{"compound": "ferroelectric LiNbO3", "space_group": "R3c", "system": "Er on Nb's site, with the pure elements as reservoirs", "method": "r2SCAN with HSE06 band edges", "remark": "the guest's 4f shell is frozen; not checked against measurements", "formation energy with Fermi level in mid gap [eV]": 1.20, "most stable charge with Fermi level in mid gap [e]": -2}
{"compound": "rhombohedral barium titanium oxide", "system": "substitutional yttrium on the titanium site, chemical potentials referenced to the elemental phases", "method": "rev-vdW-DF2 with HSE06 band edges", "remark": "not checked against measurements", "formation energy with Fermi level in mid gap [eV]": 0.77, "most stable charge with Fermi level in mid gap [e]": -1}
{"compound": "Ga3AlP4", "space_group": "P-43m", "system": "In on Al's site, an ordered alloy, with the pure elements as reservoirs", "method": "r2SCAN with HSE06 band edges", "remark": "not checked against measurements", "formation energy with Fermi level in mid gap [eV]": 0.93, "most stable charge with Fermi level in mid gap [e]": 0.00}
{"compound": "Mg3CdTe4", "space_group": "P-43m", "system": "La on Cd's site, an ordered alloy, with the pure elements as reservoirs", "method": "r2SCAN+rVV10 with HSE06 band edges", "remark": "not checked against measurements", "formation energy with Fermi level in mid gap [eV]": -1.72, "most stable charge with Fermi level in mid gap [e]": 1}
{"compound": "monoclinic arsenic(III) selenide", "system": "substitutional bismuth on the selenium site, Wyckoff site 4e with 2 As neighbors at an average distance of 2.45 Å, chemical potentials set to those of the pure elements", "method": "r2SCAN+rVV10 with HSE06 band edges", "remark": "not converged with the cell's size; not checked against measurements", "formation energy with Fermi level in mid gap [eV]": 1.01, "most stable charge with Fermi level in mid gap [e]": 0.00}
{"compound": "Al7BN8", "space_group": "Cm, #8", "system": "substitutional bismuth on the aluminum site, ordered alloy, Wyckoff 4b, NN: 4 N, d_avg = 1.88 Å, Δμi = 0 vs. pure elements", "method": "r2SCAN with HSE06 band edges", "remark": "not checked against measurements", "formation energy with Fermi level in mid gap [eV]": 7.20, "most stable charge with Fermi level in mid gap [e]": 0.00}
{"compound": "ordered GeSe0.75S0.25", "space_group": "P-1, #2", "system": "substitutional cadmium on the germanium site, ordered alloy, Wyckoff site 2i with 1 S and 2 Se neighbors at an average distance of 2.53 Å, chemical potentials of the pure elements", "method": "hybrid DFT (HSE06)", "remark": "not checked against measurements", "formation energy with Fermi level in mid gap [eV]": -0.38, "most stable charge with Fermi level in mid gap [e]": 0.00, "formation energy with Fermi level at valence band top (charge 0) [eV]": -0.38, "formation energy with Fermi level at valence band top (charge -2) [eV]": 2.10}
{"compound": "ordered Ga0.875Al0.125As", "space_group": "F-43m, #216", "system": "substitutional antimony on the aluminum site, chemically ordered alloy, elemental reservoirs (Δμi = 0 for all species)", "method": "hybrid DFT (HSE06)", "remark": "not checked against measurements", "formation energy with Fermi level in mid gap [eV]": 2.79, "most stable charge with Fermi level in mid gap [e]": 2, "formation energy with Fermi level at valence band top (charge +2) [eV]": 1.30, "formation energy with Fermi level at valence band top (charge +1) [eV]": 2.16, "formation energy with Fermi level at valence band top (charge 0) [eV]": 3.42}
{"compound": "BN", "space_group": "F-43m", "system": "Rh on B's site, with the pure elements as reservoirs", "method": "r2SCAN with HSE06 band edges", "remark": "not converged with the cell's size; not checked against measurements", "formation energy with Fermi level in mid gap [eV]": 11.39, "most stable charge with Fermi level in mid gap [e]": 0.00}
{"compound": "ordered In0.25Al0.75P", "space_group": "P-43m, #215", "system": "substitutional rhenium on the aluminum site, chemically ordered alloy, elemental reservoirs (Δμi = 0 for all species)", "method": "hybrid DFT (HSE06)", "remark": "a hybrid suits this metal reservoir poorly; not checked against measurements", "formation energy with Fermi level in mid gap [eV]": 3.40, "most stable charge with Fermi level in mid gap [e]": 0.00, "formation energy with Fermi level at valence band top (charge +2) [eV]": 2.20, "formation energy with Fermi level at valence band top (charge +1) [eV]": 2.48, "formation energy with Fermi level at valence band top (charge 0) [eV]": 3.40, "formation energy with Fermi level at valence band top (charge -1) [eV]": 5.46}
{"compound": "orthorhombic Sb2Se3", "space_group": "Pnma", "system": "interstitial Cr, with the pure elements as reservoirs", "method": "r2SCAN+rVV10 with HSE06 band edges", "remark": "a lower state may be missing; not checked against measurements", "formation energy with Fermi level in mid gap [eV]": -0.24, "most stable charge with Fermi level in mid gap [e]": 3}
{"compound": "silicon carbodiimide nitride", "space_group": "Aea2, #41", "system": "substitutional iridium on the silicon site, chemical potentials referenced to the elemental phases", "method": "hybrid DFT (HSE06)", "remark": "a hybrid suits this metal reservoir poorly; not checked against measurements", "formation energy with Fermi level in mid gap [eV]": 6.91, "most stable charge with Fermi level in mid gap [e]": -1, "formation energy with Fermi level at valence band top (charge +1) [eV]": 5.86, "formation energy with Fermi level at valence band top (charge 0) [eV]": 7.26, "formation energy with Fermi level at valence band top (charge -1) [eV]": 9.80, "formation energy with Fermi level at valence band top (charge -2) [eV]": 14.12}
{"compound": "Dy2O3", "space_group": "Ia-3", "system": "vanadium (V, which isn't a vacancy) on Dy's site, on the 24d site with 6 O neighbours at a mean 2.28 Å, with the pure elements as reservoirs", "method": "hybrid DFT (HSE06)", "remark": "a hybrid suits this metal reservoir poorly; the guest's 4f shell is frozen; not checked against measurements", "formation energy with Fermi level in mid gap [eV]": 2.75, "most stable charge with Fermi level in mid gap [e]": 0.00, "formation energy with Fermi level at valence band top (charge +2) [eV]": -1.81, "formation energy with Fermi level at valence band top (charge +1) [eV]": 0.06, "formation energy with Fermi level at valence band top (charge 0) [eV]": 2.75, "formation energy with Fermi level at valence band top (charge -1) [eV]": 7.20}
{"compound": "ordered In0.5Al0.5P", "space_group": "P-4m2, #115", "system": "substitutional boron on the indium site, chemical potentials referenced to the elemental phases", "method": "hybrid DFT (HSE06)", "remark": "not checked against measurements", "formation energy with Fermi level in mid gap [eV]": 1.49, "most stable charge with Fermi level in mid gap [e]": 0.00, "formation energy with Fermi level at valence band top (charge 0) [eV]": 1.49}
{"compound": "Zn2SnO4", "space_group": "P4122", "system": "Ga on Sn's site, with the pure elements as reservoirs", "method": "rev-vdW-DF2 with HSE06 band edges", "remark": "not checked against measurements", "formation energy with Fermi level in mid gap [eV]": 0.77, "most stable charge with Fermi level in mid gap [e]": -1}
{"compound": "2H-molybdenum(IV) telluride", "space_group": "P63/mmc, #194", "system": "interstitial gold atom, chemical potentials referenced to the elemental phases", "method": "r2SCAN+rVV10 with HSE06 band edges", "remark": "a lower state may be missing; not checked against measurements", "formation energy with Fermi level in mid gap [eV]": 1.67, "most stable charge with Fermi level in mid gap [e]": 1}
{"compound": "ordered AlSb0.5As0.5", "space_group": "P-4m2, #115", "system": "substitutional bromine on the antimony site, chemically ordered alloy, elemental reservoirs (Δμi = 0 for all species)", "method": "r2SCAN+rVV10 with HSE06 band edges", "remark": "not checked against measurements", "formation energy with Fermi level in mid gap [eV]": 0.57, "most stable charge with Fermi level in mid gap [e]": 2}
{"compound": "ordered Mg0.5Zn0.5Se", "space_group": "P-4m2, #115", "system": "substitutional tellurium on the selenium site, chemically ordered alloy, elemental reservoirs (Δμi = 0 for all species)", "method": "r2SCAN+rVV10 with HSE06 band edges", "remark": "not checked against measurements", "formation energy with Fermi level in mid gap [eV]": 0.87, "most stable charge with Fermi level in mid gap [e]": 0.00}
{"compound": "ordered Mg0.5Zn0.5O", "space_group": "Pmc21, #26", "system": "substitutional platinum on the magnesium site, chemically ordered alloy, elemental reservoirs (Δμi = 0 for all species)", "method": "r2SCAN with HSE06 band edges", "remark": "not checked against measurements", "formation energy with Fermi level in mid gap [eV]": 7.54, "most stable charge with Fermi level in mid gap [e]": 1}
{"compound": "ordered Mg0.25Zn0.75Se", "space_group": "P-43m, #215", "system": "substitutional hafnium on the magnesium site, chemically ordered alloy, elemental reservoirs (Δμi = 0 for all species)", "method": "hybrid DFT (HSE06)", "remark": "a hybrid suits this metal reservoir poorly; not checked against measurements", "formation energy with Fermi level in mid gap [eV]": 0.95, "most stable charge with Fermi level in mid gap [e]": 2, "formation energy with Fermi level at valence band top (charge +2) [eV]": -1.69, "formation energy with Fermi level at valence band top (charge +1) [eV]": 0.20}
{"compound": "InAl3As4", "space_group": "P-43m", "system": "Er on Al's site, an ordered alloy, with the pure elements as reservoirs", "method": "hybrid DFT (HSE06)", "remark": "the guest's 4f shell is frozen; not checked against measurements", "formation energy with Fermi level in mid gap [eV]": -0.43, "most stable charge with Fermi level in mid gap [e]": 0.00, "formation energy with Fermi level at valence band top (charge 0) [eV]": -0.43}
{"compound": "stibnite antimony(III) sulfide", "system": "interstitial carbon atom, chemical potentials referenced to the elemental phases", "method": "r2SCAN+rVV10 with HSE06 band edges", "remark": "a lower state may be missing; not checked against measurements", "formation energy with Fermi level in mid gap [eV]": 2.94, "most stable charge with Fermi level in mid gap [e]": 2}
{"compound": "ordered Ga0.125Al0.875N", "space_group": "Cm, #8", "system": "substitutional selenium on the nitrogen site, ordered alloy, Wyckoff 4b, NN: 3 Al + 1 Ga, d_avg = 1.90 Å, Δμi = 0 vs. pure elements", "method": "rev-vdW-DF2 with HSE06 band edges", "remark": "a lower state may be missing; not converged with the cell's size; not checked against measurements", "formation energy with Fermi level in mid gap [eV]": 3.84, "most stable charge with Fermi level in mid gap [e]": 1}
{"compound": "rhombohedral lanthanum aluminum oxide", "space_group": "R-3c, #167", "system": "substitutional palladium on the lanthanum site, chemical potentials referenced to the elemental phases", "method": "rev-vdW-DF2 with HSE06 band edges", "remark": "not checked against measurements", "formation energy with Fermi level in mid gap [eV]": 9.62, "most stable charge with Fermi level in mid gap [e]": -2}